zinc-blende CSi, C–N defect pair (CSi–NC), 3C polytype, charge 0, spin 1/2, about C3v symmetry | PBEsol on HSE06 geometries | summed spin population Σρ(C): 0.45 electrons | summed spin population Σρ(N): 0.01 electrons | summed spin population Σρ(Si): 0.53 electrons
monoclinic HfO2 [P21/c], C on O's site next to Zr on Hf's site, charge +1, spin 1/2, on the O site with 3 Hf at a mean 2.08 Å, about C1 symmetry | r2SCAN on HSE06 geometries | summed spin population Σρ(C): 0.71 electrons | summed spin population Σρ(Hf): 0.04 electrons | summed spin population Σρ(O): 0.22 electrons | summed spin population Σρ(Zr): 0.02 electrons
m-O$_{2}$Zr, C–Ti defect pair (CO–TiZr), charge -1, spin 1/2, on the O site with 4 Zr at a mean 2.21 Å, about C1 symmetry | r2SCAN on HSE06 geometries (remark: this charge is never the stable one) | summed spin population Σρ(C): 0.69 electrons | summed spin population Σρ(O): 0.21 electrons | summed spin population Σρ(Ti): -0.02 electrons | summed spin population Σρ(Zr): 0.12 electrons
α-Ge, C–N defect pair (CGe–NGe), at the measured lattice, charge -2, spin 1/2, about C1 symmetry | HSE06 (remark: probably depends on the cell's size) | summed spin population Σρ(C): 0.00 electrons | summed spin population Σρ(Ge): 1.00 electrons | summed spin population Σρ(N): 0.00 electrons